According to r2SCAN+rVV10, Ca2Ge2ICl5 (space group P-3m1) has a calculated band gap of 0.00 eV.